wurtzite-structure AlN with 50% of its cation sites occupied by Sc, (0001) film, -2% biaxial strain, Al24Sc24N48 SQS cell, homogeneous polarization switching via the h-BN-like structure
functional: r²SCAN
Ps along c (ΔP/2): 105.4 μC/cm²

wurtzite AlN with B on 16.7% of the cation sites, (0001) film at -3% biaxial strain, one quasi-random Al40B8N48 cell, uniform polarization reversal through the layered hexagonal structure
functional: GGA-PBEsol
Ps along c (ΔP/2): 156.9 μC/cm²

wurtzite-structure GaN with 41.7% of its cation sites occupied by Y, no applied stress, one quasirandom Ga28Y20N48 supercell, single-domain homogeneous reversal by way of the h-BN-type structure
functional: GGA-PBEsol
Ps along c (ΔP/2): 99.7 μC/cm²

wurtzite-structure Al0.67Sc0.33N with 8.33% of its cation sites occupied by B, (0001) film, -2% biaxial strain, Al28Sc16B4N48 SQS cell, homogeneous polarization switching via the h-BN-like structure
functional: DFT-LDA
Ps along c (ΔP/2): 110.8 μC/cm²

wurtzite-structure GaN with 41.7% of its cation sites occupied by Sc, (0001) film, -3% biaxial strain, Ga28Sc20N48 SQS cell, homogeneous polarization switching via the h-BN-like structure
functional: DFT-LDA
Ps along c (ΔP/2): 129.8 μC/cm²

polar orthorhombic (Pca21) ZrO2, coherent (nucleation-free) switching via the tetragonal phase, (001) film, +3% biaxial strain
functional: r²SCAN
remark: not checked against measurements; the tetragonal structure is no minimum here, so the path may pass by others
Ps along c (ΔP/2): 36.8 μC/cm²

wurtzite-structure Al0.83Sc0.17N with 4.17% of its cation sites occupied by Y, no applied stress, one quasirandom Al38Sc8Y2N48 supercell, single-domain homogeneous reversal by way of the h-BN-type structure
functional: DFT-LDA
Ps along c (ΔP/2): 120.7 μC/cm²

wurtzite-structure AlN with 33.3% of its cation sites occupied by Gd, (0001) film, +2% biaxial strain, Al32Gd16N48 SQS cell, homogeneous polarization switching via the h-BN-like structure
functional: r2SCAN+rVV10
Ps along c (ΔP/2): 97.7 μC/cm²
mean anion displacement between the two polarization states, relative to the cations: 1.042 Å
effective anion charge averaged over the switching path: -3.04 e

wurtzite-structure GaN with 25% of its cation sites occupied by Sc, (0001) film, -2% biaxial strain, Ga36Sc12N48 SQS cell, homogeneous polarization switching via the h-BN-like structure
functional: r²SCAN
Ps along c (ΔP/2): 130.3 μC/cm²

wurtzite-structure GaN with 50% of its cation sites occupied by Sc, (0001) film, 0% biaxial strain, Ga24Sc24N48 SQS cell, homogeneous polarization switching via the h-BN-like structure
functional: r²SCAN
Ps along c (ΔP/2): 102.9 μC/cm²

wurtzite GaN with 33.3% Sc on the cation sublattice, the Sc atoms occupying only every other basal plane, stress-free conditions, Ga32Sc16N48 computational cell, concerted polarization reversal of the whole cell via the layered hexagonal geometry
functional: r²SCAN
Ps along c (ΔP/2): 117.9 μC/cm²

wurtzite Al0.67Sc0.33N with B on 16.7% of the cation sites, (0001) film at +1% biaxial strain, one quasi-random Al24Sc16B8N48 cell, uniform polarization reversal through the layered hexagonal structure
functional: r2SCAN+rVV10
Ps along c (ΔP/2): 94.1 μC/cm²
mean anion displacement between the two polarization states, relative to the cations: 0.856 Å
effective anion charge averaged over the switching path: -3.02 e

Sc-doped wurtzite AlN (41.7% of cations replaced), dopants in full columns along [0001], stress-free conditions, Al28Sc20N48 computational cell, concerted polarization reversal of the whole cell via the layered hexagonal geometry
functional: r2SCAN+rVV10
Ps along c (ΔP/2): 100.3 μC/cm²
mean anion displacement between the two polarization states, relative to the cations: 0.967 Å
effective anion charge averaged over the switching path: -3.04 e

wurtzite-structure Al0.75Sc0.25N with 8.33% of its cation sites occupied by Y, (0001) film, 0% biaxial strain, Al32Sc12Y4N48 SQS cell, homogeneous polarization switching via the h-BN-like structure
functional: GGA-PBEsol
Ps along c (ΔP/2): 107.0 μC/cm²

wurtzite-structure Al0.75Sc0.25N with 8.33% of its cation sites occupied by B, (0001) film, -2% biaxial strain, Al32Sc12B4N48 SQS cell, homogeneous polarization switching via the h-BN-like structure
functional: r2SCAN+rVV10
Ps along c (ΔP/2): 129.8 μC/cm²
mean anion displacement between the two polarization states, relative to the cations: 1.185 Å
effective anion charge averaged over the switching path: -2.95 e

ZnO in the wurtzite structure, film orientation (0001), biaxial strain -3%, switching path: uniform, via layered hexagonal
functional: GGA-PBEsol
Ps along c (ΔP/2): 99.0 μC/cm²

vacancy-compensated Mg-doped wurtzite Al0.75Sc0.25N (Mg on 12.5% of cation sites, vacancies on 4.17% of N sites), no applied stress, one quasirandom Al30Sc12Mg6N46 supercell, single-domain homogeneous reversal by way of the h-BN-type structure
functional: r²SCAN
Ps along c (ΔP/2): 100.6 μC/cm²

wurtzite-structure ZnO with 33.3% of its cation sites occupied by Mg, (0001) film, +3% biaxial strain, Zn32Mg16O48 SQS cell, homogeneous polarization switching via the h-BN-like structure
functional: r²SCAN
Ps along c (ΔP/2): 67.9 μC/cm²

wurtzite-structure Al0.75Sc0.25N with 16.7% of its cation sites occupied by Y, (0001) film, +2% biaxial strain, Al28Sc12Y8N48 SQS cell, homogeneous polarization switching via the h-BN-like structure
functional: DFT-LDA
Ps along c (ΔP/2): 80.8 μC/cm²

wurtzite Zn0.67Mg0.33O with Ga on 12.5% of the cation sites and compensating vacancies on 6.25% of the cation sites, stress-free, one quasi-random Zn23Mg16Ga6O48 cell, uniform polarization reversal through the layered hexagonal structure
functional: r²SCAN
Ps along c (ΔP/2): 74.0 μC/cm²

polar orthorhombic (Pca21) Hf0.25Zr0.75O2, zero external stress, one special quasi-random Zr24Hf8O64 cell, domain-wall-free switching with interchange of the spacer and polar layers
functional: r2SCAN+rVV10
remark: not checked against measurements
Ps along c (ΔP/2): 53.7 μC/cm²

Zn/O co-substituted wurtzite Al0.75Sc0.25N (4.17% of cation sites Zn, 4.17% of anion sites O), no applied stress, one quasirandom Al34Sc12Zn2N46O2 supercell, single-domain homogeneous reversal by way of the h-BN-type structure
functional: GGA-PBEsol
Ps along c (ΔP/2): 115.2 μC/cm²

Sc-doped wurtzite AlN (16.7% of cations replaced), dopants in full columns along [0001], stress-free conditions, Al40Sc8N48 computational cell, concerted polarization reversal of the whole cell via the layered hexagonal geometry
functional: r²SCAN
Ps along c (ΔP/2): 122.4 μC/cm²

wurtzite-structure Al0.67Sc0.33N with 16.7% of its cation sites occupied by Ga, no applied stress, one quasirandom Al24Sc16Ga8N48 supercell, single-domain homogeneous reversal by way of the h-BN-type structure
functional: r²SCAN
Ps along c (ΔP/2): 113.4 μC/cm²

polar orthorhombic Pca2_1 phase of ZrO2 with 12.5% of its cations replaced by Y plane by plane in adjacent planes normal to its a axis and 3.12% of its O sites vacant for charge compensation, zero stress, Zr28Y4O62 supercell, homogeneous polarization switching via the tetragonal phase
functional: GGA-PBEsol
remark: the polar phase is strongly distorted; includes an atom's hop to another site
Ps along c (ΔP/2): 31.5 μC/cm²

wurtzite-structure AlN with 33.3% of its cation sites occupied by Sc, (0001) film, -1% biaxial strain, Al32Sc16N48 SQS cell, homogeneous polarization switching via the h-BN-like structure
functional: GGA-PBEsol
Ps along c (ΔP/2): 115.6 μC/cm²

scandium-doped wurtzite GaN (16.7% of cation sites) with dopants filling consecutive basal planes in turn, stress-free conditions, Ga40Sc8N48 computational cell, concerted polarization reversal of the whole cell via the layered hexagonal geometry
functional: r²SCAN
Ps along c (ΔP/2): 127.1 μC/cm²

wurtzite-structure GaN with 8.33% of its cation sites occupied by Gd, (0001) film, 0% biaxial strain, Ga44Gd4N48 SQS cell, homogeneous polarization switching via the h-BN-like structure
functional: DFT-LDA
Ps along c (ΔP/2): 129.5 μC/cm²

wurtzite-structure ZnO with 50% of its cation sites occupied by Mg, (0001) film, +2% biaxial strain, Zn24Mg24O48 SQS cell, homogeneous polarization switching via the h-BN-like structure
functional: DFT-LDA
Ps along c (ΔP/2): 71.9 μC/cm²

wurtzite-structure Al0.67Sc0.33N with 8.33% of its cation sites occupied by Y, no applied stress, one quasirandom Al28Sc16Y4N48 supercell, single-domain homogeneous reversal by way of the h-BN-type structure
functional: DFT-LDA
Ps along c (ΔP/2): 98.4 μC/cm²

wurtzite-structure Ga0.75Sc0.25N with 16.7% of its cation sites occupied by Gd, no applied stress, one quasirandom Ga28Sc12Gd8N48 supercell, single-domain homogeneous reversal by way of the h-BN-type structure
functional: DFT-LDA
Ps along c (ΔP/2): 105.6 μC/cm²

wurtzite-structure AlN with 33.3% of its cation sites occupied by Sc, no applied stress, one quasirandom Al32Sc16N48 supercell, single-domain homogeneous reversal by way of the h-BN-type structure
functional: r2SCAN+rVV10
Ps along c (ΔP/2): 110.5 μC/cm²
mean anion displacement between the two polarization states, relative to the cations: 1.051 Å
effective anion charge averaged over the switching path: -3.02 e